First-principles data

dissociation of adsorbed SiH4 into SiH3* and H* on Si-terminated NiSi2(111) was studied in optB88-vdW//rev-vdW-DF2 (remark: not checked against measurements), where its reaction energy (each species adsorbed separately) equals -0.71 eV.
Within optB88-vdW//rev-vdW-DF2, the reaction Ta((CH3)3CN)(N(CH3)2)2(NH)* → Ta((CH3)3CN)(N(CH3)2)2* + NH* on N-terminated ε-TaN(10-11) (remark: this method puts whole depositions too far uphill) is found to have a reaction energy (each species adsorbed separately) of -1.15 eV.
Within r2SCAN+rVV10//rev-vdW-DF2, SiCl3CH2CHCH2* → CH2CHCH2* + SiCl3* on Ni-terminated δ-Ni2Si(100) (lattice parameters b < a < c) (remark: not checked against measurements) is found to have a reaction energy (each species adsorbed separately) of -0.70 eV.
the decomposition of surface-bound HCOOH to surface-bound CHOH and O on Mo(110) already carrying 6.2 O adatoms per nm² (periodic surface cell of 1.12 square nanometres) was studied in RPBE//rev-vdW-DF2 (remark: not checked against measurements; the layer rearranges into a higher form than its reference, and a lower one may exist), where its reaction energy (each species adsorbed separately) equals -0.83 eV.
the reaction Ti(NH2)CpCl2* → Ti(NH2)CpCl* + Cl* on N/Ti-terminated TiN(100) was studied in r2SCAN+rVV10//rev-vdW-DF2 (remark: this method puts whole depositions too far uphill), where its reaction energy (each species adsorbed separately) equals -0.21 eV.
Within rev-vdW-DF2, dissociation of adsorbed TaBr4 into TaBr3* and Br* on Al-terminated Al3Ta(110) (remark: this method puts whole depositions too far uphill) is found to have a reaction energy (each species adsorbed separately) of -0.06 eV.
the reaction CN* → C* + N* on Si-terminated tetragonal WSi2(112) was studied in rev-vdW-DF2 (remark: not checked against measurements; the surface itself rearranges), where its reaction energy (each species adsorbed separately) equals -0.27 eV.
Within optB88-vdW//r2SCAN+rVV10, the reaction O-H* + Ru(cymene)(chd) → O-Ru(chd)(cymene·H)* (Ru(cymene)(chd) = (1,3-cyclohexadiene)(p-cymene)ruthenium) on amorphous HfO2 with 6.7 OH per nm² (1.19 nm² cell) (remark: not checked against measurements; one patch of a glass that a learned potential made) is found to have a reaction energy (from the separated reactants to the adsorbed products) of -0.49 eV.